Calculated properties

Within DFT-r2SCAN, Ti12Mo4N15 (#123) is found to have a magnetic moment per atom of 0.0 μB per atom.